Computed values

* AgCl6Mn2Na (R3): r²SCAN+U electron band mass 0.41 m_e
* AlCrFeTi (F-43m): r2SCAN electron band mass 1.20 m_e
* O6TeY2 (P321): r2SCAN electron band mass 0.87 m_e
* BiCoO6RuSr (Pc): r²SCAN+U electron band mass 2.70 m_e
* C12H9Br2NO2S (P-1): r²SCAN+rVV10 electron band mass 9.80 m_e
* Cs3Na2I3Cl2 (I4/mmm): r²SCAN+rVV10 electron band mass 0.37 m_e
* LiPbS4U (Imma): r2SCAN electron band mass 8.30 m_e
* Ag7F31Zr6 (R-3): r2SCAN electron band mass 0.79 m_e